formula & symmetry & theory & remark & ΔE relative to C2/m [meV per atom] \\
\hline
SiSSe & Ima2 & DFT (LDA) & doubtful: it includes the strain energy of another functional's geometry & 3.43 \\
lithium peroxide (LiO) & Pnma & DFT (LDA) & doubtful: it includes the strain energy of another functional's geometry & -15.21 \\